Formula, Symmetry, System, Method, Total magnetic moment per atom [μ_B/atom]
RhNi3Cu4, I4/mmm, at 15 GPa, r2SCAN+rVV10, 0.25
Ru4Ni5, I4/mmm, at the lattice parameters of Ru4Ir5, DFT (PBEsol), 0.26
U4Te3O4, I4/mmm, +1.5% uniaxial strain parallel to [001], HSE06 hybrid DFT, 0.91
EuMgAl3, I-4m2, -, HSE06 hybrid DFT, 1.42